Computed values

PBEsol run on K8TiPbO8 (space group P1) finished: m_e* = 0.78 m_e
SCAN run on La3AgSiS7 (space group P63) finished: m_e* = 0.99 m_e